We ran r2SCAN on CuAu2GeSe4 (I-4) and found that its wavelength of the reflectance dip is 570 nm and its R at the reflectance dip is 20 %.
When hexagonal AlW2TiC2 (P63/mmc, No. 194) is calculated with r2SCAN, the wavelength of the reflectance dip is 480 nm and the R at the reflectance dip is 44 %.
We ran r2SCAN on cubic Ni6Er3Si2 (Im-3m, No. 229) and found that its wavelength of the reflectance dip is 420 nm and its R at the reflectance dip is 42 %.
When tetragonal Zn2AgMg3 (P4/mmm, No. 123) is calculated with r2SCAN, the wavelength of the reflectance dip is 520 nm and the R at the reflectance dip is 81 %.
We ran r2SCAN on orthorhombic Ag4MgSc (Cmmm, No. 65) and found that its wavelength of the reflectance dip is 430 nm and its R at the reflectance dip is 44 %.
When perovskite-type InSc3B is calculated with r2SCAN, the wavelength of the reflectance dip is 630 nm and the R at the reflectance dip is 39 %.
We ran r2SCAN on tetragonal ordered TiNiCuIn0.5Ga0.5 (P-4m2, No. 115) and found that its wavelength of the reflectance dip is 440 nm and its R at the reflectance dip is 42 %.
We ran r2SCAN on tetragonal AlIr5Ti4 (P4/mmm, No. 123) and found that its wavelength of the reflectance dip is 670 nm and its R at the reflectance dip is 40 %.
We ran r2SCAN on rhombohedral AuAg2Mg4 (R-3m, No. 166) and found that its wavelength of the reflectance dip is 470 nm and its R at the reflectance dip is 72 %.
We ran r²SCAN+rVV10 on cubic Bi2Sr6ON (Fm-3m, No. 225) and found that its wavelength of the reflectance dip is 740 nm and its R at the reflectance dip is 9 %.
We ran r2SCAN on tetragonal Sn2PdNiLa (P4/nmm, No. 129) and found that its wavelength of the reflectance dip is 430 nm and its R at the reflectance dip is 36 %.
When trigonal Al2Ga2MgCa (P-3m1, No. 164) is calculated with r2SCAN, the wavelength of the reflectance dip is 690 nm and the R at the reflectance dip is 61 %.
We ran r²SCAN+rVV10 on monoclinic NbTiTe4 (P2/m, No. 10) and found that its wavelength of the reflectance dip is 600 nm and its R at the reflectance dip is 32 %.
When hexagonal CuNb2C (P63/mmc, No. 194) is calculated with r2SCAN, the wavelength of the reflectance dip is 510 nm and the R at the reflectance dip is 44 %.
When tetragonal SnGaMg6 (P4/mmm, No. 123) is calculated with r2SCAN, the wavelength of the reflectance dip is 480 nm and the R at the reflectance dip is 75 %.
When tetragonal FeCo2Si (P4/mmm, No. 123) is calculated with r2SCAN, the wavelength of the reflectance dip is 660 nm and the R at the reflectance dip is 46 %.
We ran r2SCAN on cubic PdNi2Se4 (Fd-3m, No. 227) and found that its wavelength of the reflectance dip is 480 nm and its R at the reflectance dip is 48 %.
When tetragonal lithium monosilicide (I41/a, No. 88) is calculated with r2SCAN, the wavelength of the reflectance dip is 410 nm and the R at the reflectance dip is 47 %.
When hexagonal InZnV4C2 (P-6m2, No. 187) is calculated with r2SCAN, the wavelength of the reflectance dip is 670 nm and the R at the reflectance dip is 51 %.
We ran r2SCAN on hexagonal NiHfP (P63/mmc, No. 194) and found that its wavelength of the reflectance dip is 410 nm and its R at the reflectance dip is 38 %.
When hexagonal Os3Mo (P63/mmc, No. 194) is calculated with r2SCAN, the wavelength of the reflectance dip is 620 nm and the R at the reflectance dip is 51 %.
We ran r2SCAN on Mn3S4 (Fd-3m) and found that its wavelength of the reflectance dip is 600 nm and its R at the reflectance dip is 20 %.
We ran r2SCAN on trigonal Al3PtNi2 (P-3m1, No. 164) and found that its wavelength of the reflectance dip is 610 nm and its R at the reflectance dip is 33 %.
When hexagonal Ag3Mg6Ba2 (P-62m, No. 189) is calculated with r2SCAN, the wavelength of the reflectance dip is 570 nm and the R at the reflectance dip is 71 %.